First-principles data

| compound | space group | theory | result |
|---|---|---|---|
| ordered PdGa0.5Al0.5 | P21, monoclinic | r²SCAN | electric field gradient Vzz at Ga -5.31 ×10²¹ V/m²; Ga quadrupolar asymmetry parameter ηQ 0.20; absolute value of the nuclear quadrupole coupling constant of gallium 22.0 MHz; max. NQR freq. (Ga) 11.1 MHz; electric field gradient Vzz at Al -1.90 ×10²¹ V/m²; Al quadrupolar asymmetry parameter ηQ 0.15 |
| VMn2F8 | I-42m, tetragonal | r2SCAN+U | formation energy per atom -2.92 eV atom⁻¹ |
| GaNb2Ta | P4/mmm, tetragonal | r²SCAN | DOS(EF) 0.42 per eV per atom |
| NbZr2C2 | C2/m, monoclinic | r²SCAN | per-atom electron population of the occupied Zr(4d) states 2.8; per-atom electron population of the occupied Nb(4d) states 4.0; occupied Nb 4d band centre relative to EF -2.40 eV; per-atom electron population of the occupied C(2p) states 3.3; occupied C 2p band centre relative to EF -3.24 eV |
| Ca4PdZn3 | Pmm2 | r²SCAN | dNN(Pd–Zn) 2.58 Å; distance between nearest zinc atoms 2.59 Å; dNN(Ca–Pd) 3.04 Å; dNN(Ca–Zn) 3.07 Å |
| Nb6RuZn | I4/mmm | r²SCAN | mean atomic volume 17.0 Å3/atom |
| K2Mo2O3(O2)4·4H2O | P-1, triclinic | HSE | calculated minimum direct band gap 4.06 eV; calculated band-gap energy (incl. SOC) 4.06 eV |
| CrCuRb2S4 | Fddd, orthorhombic | r2SCAN+rVV10 | electric field gradient Vzz at Rb 1.23 ×10²¹ V/m²; Rb quadrupolar asymmetry parameter ηQ 0.25; absolute value of the nuclear quadrupole coupling constant of rubidium 3.96 MHz; max. NQR freq. (Rb) 2.00 MHz; electric field gradient Vzz at Cu -3.01 ×10²¹ V/m²; Cu quadrupolar asymmetry parameter ηQ 0.19 |
| Sn2ZnSc2 | P4/mbm, tetragonal | r²SCAN | per-atom electron population of the occupied Sc(3d) states 2.0; occupied Sc 3d band centre relative to EF -1.75 eV; per-atom electron population of the occupied Zn(3d) states 10; occupied Zn 3d band centre relative to EF -7.74 eV; per-atom electron population of the occupied Sn(5s) states 1.4; occupied Sn 5s band centre relative to EF -8.15 eV |
| YHoRb2O4 | P-3m1, trigonal | r²SCAN | energy offset between the first and second valence bands 0.00 eV |
| Pt8Zn2Ga | C2/m | r²SCAN | imaginary part of the interband dielectric function at 3 eV 13; imaginary part of the interband dielectric function at 5 eV 6.0 |
| NaAsI3 | C2/m | r2SCAN+rVV10 | electric field gradient Vzz at Na 0.57 ×10²¹ V/m²; Na quadrupolar asymmetry parameter ηQ 0.22; absolute value of the nuclear quadrupole coupling constant of sodium 1.43 MHz; max. NQR freq. (Na) 0.718 MHz; electric field gradient Vzz at As -22.6 ×10²¹ V/m²; As quadrupolar asymmetry parameter ηQ 0.31 |
| Au2IrCoLa6 | P21/c, monoclinic | r²SCAN | DOS(EF) 0.99 per eV per atom |
| PuO2(IO3)2 | P21/c | r2SCAN+rVV10 | calculated energy gap 1.44 eV |
| Pt2TiCa | P4/mmm, tetragonal | r²SCAN | L* value 79; CIE a* -2; b* (CIELAB color) 13; C* 13 |
| NiCdF5 | C2/c, monoclinic | HSE | maximum absolute site-projected moment within Ni spheres 0.86 μB |